Simulation summary

According to r²SCAN+rVV10, the removal of one surface atom as NH3(g) on AlN(0001) with 75% of the surface Al atoms terminated by OH and 25% by H2O, after adsorption of 6.0 HCl/nm² (1.00 nm² cell) (remark: not checked against measurements; a rebuilt layer, which a real surface needn't reach; an upper bound; the polar slab has an unscreened field; the starting surface has a lower form) has a removal energy of the most easily removed site found, with surface species providing any ligands of 1.05 eV.
At the r²SCAN+rVV10 level, the removal of one surface atom as GaF3(g) on GaN(0001), with three F for every four top Ga atoms, after adsorbing 7.6 HF per nm² (1.05 nm² cell) (remark: not checked against measurements; a rebuilt layer, which a real surface needn't reach; an upper bound; the polar slab has an unscreened field) shows a removal energy of the most easily removed site found, with surface species providing any ligands of 2.75 eV.
At the rev-vdW-DF2//r²SCAN+rVV10 level, the removal of one surface atom as SiO(g) on H-terminated Si0.5Ge0.5(100)-(2×1) (one H per dimer atom) after adsorption of 13.1 O atoms/nm² (1.23 nm² cell) (remark: not checked against measurements; a rebuilt layer, which a real surface needn't reach; an upper bound; one random arrangement of the alloy) shows a removal energy of the most easily removed site found, with surface species providing any ligands of 3.95 eV.
At the HSE06//r²SCAN+rVV10 level, the removal of one surface atom as AsBr3(g) on initially unpassivated GaAs(110) with bromine adsorbed to an areal density of 5.9 atoms/nm² (1.35 nm² cell) (remark: not checked against measurements; a rebuilt layer, which a real surface needn't reach; an upper bound) shows a removal energy of the most easily removed site found, with surface species providing any ligands of 3.46 eV.
At the r²SCAN+rVV10 level, the removal of one surface atom as AlCl3(g) on hydroxylated α-Al2O3(1-102), with 4.1 terminal OH and 4.1 bridging OH per nm², after adsorbing 4.9 HCl per nm² (1.22 nm² cell) (remark: not checked against measurements; an upper bound; the starting surface has a lower form) shows a removal energy of the most easily removed site found, with surface species providing any ligands of 4.36 eV.
At the RPBE//r²SCAN+rVV10 level, the removal of one surface atom as Rh(g) on N-covered Rh(100) at a coverage of 13.9 N atoms/nm², starting from the clean surface (1.15 nm² cell) (remark: not checked against measurements; a rebuilt layer, which a real surface needn't reach; an upper bound; r2SCAN+rVV10's magnetism here may be an artefact) shows a removal energy of the most easily removed site found, with surface species providing any ligands of 5.73 eV.
At the RPBE//r²SCAN+rVV10 level, the removal of one surface atom as H2O(g) on rutile-type TiO2(110) slab with 3.5 HBr per nm² adsorbed on its originally bare surface (1.15 nm² cell) (remark: not checked against measurements; a rebuilt layer, which a real surface needn't reach; an upper bound; sensitive to the slab's thickness) shows a removal energy of the most easily removed site found, with surface species providing any ligands of 0.60 eV.
At the HSE06//r²SCAN+rVV10 level, the removal of one surface atom as CF4(g) on F/4H-SiC(11-20) at 7.5 F per nm², starting from the bare surface (1.07 nm² cell) (remark: not checked against measurements; an upper bound) shows a removal energy of the most easily removed site found, with surface species providing any ligands of 8.75 eV.
According to rev-vdW-DF2//r²SCAN+rVV10, the removal of one surface atom as CuCl(g) on initially bare Cu2O(111), after adsorbing 4.8 HCl per nm² (1.24 nm² cell) (remark: not checked against measurements; a rebuilt layer, which a real surface needn't reach; an upper bound) has a removal energy of the most easily removed site found, with surface species providing any ligands of 2.73 eV.
According to RPBE//r²SCAN+rVV10, the removal of one surface atom as WF6(g) on F-covered W(100) at a coverage of 15.0 F atoms/nm², starting from the clean surface (0.80 nm² cell) (remark: not checked against measurements; an upper bound; r2SCAN+rVV10's magnetism here may be an artefact) has a removal energy of the most easily removed site found, with surface species providing any ligands of 1.99 eV.
At the rev-vdW-DF2//r²SCAN+rVV10 level, the removal of one surface atom as Ru(g) on initially bare Ru(10-10), after adsorbing 4.4 N per nm² (0.92 nm² cell) (remark: not checked against measurements; an upper bound; r2SCAN+rVV10's magnetism here may be an artefact) shows a removal energy of the most easily removed site found, with surface species providing any ligands of 8.31 eV.
At the rev-vdW-DF2//r²SCAN+rVV10 level, the removal of one surface atom as TiCl4(g) on TiO2-terminated (001) face of tetragonal SrTiO3, bare to begin with, after each of 7.4 O per nm² is replaced by 2 Cl (1.21 nm² cell) (remark: not checked against measurements; a rebuilt layer, which a real surface needn't reach; an upper bound) shows a removal energy of the most easily removed site found, with surface species providing any ligands of 1.58 eV.
According to r²SCAN+rVV10, the removal of one surface atom as HfF(g) on initially unpassivated HfN(100) with fluorine adsorbed to an areal density of 29.4 atoms/nm² (0.81 nm² cell) (remark: not checked against measurements; a rebuilt layer, which a real surface needn't reach; an upper bound; the slab may be too thin) has a removal energy of the most easily removed site found, with surface species providing any ligands of 13.27 eV.
At the r²SCAN+rVV10 level, the removal of one surface atom as IrF6(g) on (2×2) fcc-hollow O adlayer (0.25 ML) on Ir(111) with a further 15.7 F per nm² adsorbed (1.02 nm² cell) (remark: not checked against measurements; a rebuilt layer, which a real surface needn't reach; an upper bound) shows a removal energy of the most easily removed site found, with surface species providing any ligands of 3.16 eV.
At the rev-vdW-DF2//r²SCAN+rVV10 level, the removal of one surface atom as AuCl3(g) on Cl-covered Au(111) at a coverage of 20.6 Cl atoms/nm², starting from the clean surface (0.87 nm² cell) (remark: not checked against measurements; a lower structure may exist; a rebuilt layer, which a real surface needn't reach; an upper bound) shows a removal energy of the most easily removed site found, with surface species providing any ligands of 1.49 eV.
At the HSE06//r²SCAN+rVV10 level, the removal of one surface atom as H2O(g) on HBr-modified α-MoO3(010) (7.0 molecules/nm² adsorbed on the bare surface) (1.29 nm² cell) (remark: not checked against measurements; a rebuilt layer, which a real surface needn't reach; an upper bound; the slab may be too thin) shows a removal energy of the most easily removed site found, with surface species providing any ligands of 0.52 eV.